## CuSbS2 (space group P-1), Co at the Cu position (Co_Cu) (2-fold site), 1 out of 8
DD-r2SCANH results
calculated E_LUMO − E_HOMO: 0.000 eV

## SiO2 (space group P212121), Li at the Si position (Li_Si) (site 1 of 2), 1 out of 8
PBEsol+SOC results
total spin magnetic moment of the cell: 3 μB
highest spin magnetic moment among all atomic sites: 0.562 μB
maximum absolute site-resolved orbital moment m_orb: 0.005 μB

## RhZr4Ge (space group I422), Sb at the Ge position (Sb_Ge), 1 out of 4
HSE06 results
substitution energy E_sub: 0.3 eV

## Bi2Fe(101) surface (space group I4/mcm), 8.7 Å thick film
PBEsol results
γ_surf: 0.5 J m⁻²

## ordered Ba0.5Sr0.5AgZn(11-20) surface (space group P-3m1), 6.9 Å thick film
r2SCAN results
vacuum work function: 2.9 eV

## ordered Mg0.8Zn0.2In(101) surface (space group P4/mmm), 9.4 Å thick film
LDA results
density of states N(E) averaged over approximately E_F ± 0.2 eV: 0.370 states/eV per atom

## Ag4Zr (space group C2/m)
optB86b-vdW results
density of states N(E) averaged over approximately E_F ± 0.4 eV: 0.448 states/eV per atom

## In3AlPSb3 (space group Pmm2), neutral Sb-on-In antisite (site 3 of 3), 32-atom cell
HSE06 results
calculated E_LUMO − E_HOMO: 0.000 eV